Simulation summary

Q: What does r2SCAN+rVV10 give for the (0001) surface of Ra6AgS5 in P-3m1?
A: The E_surf is 0.55 J/m^2.

Task: estimate the r²SCAN result for a (110)-oriented surface of vanadium disulfide in #119.
Answer: E_surf 0.22 J/m^2